Formula, Space group, Functional, Remark, Average distance from Sr to its 3 nearest neighbors [Å]
SrPbHfZrO6, "R3m, no. 160", PBE, doubtful, 2.662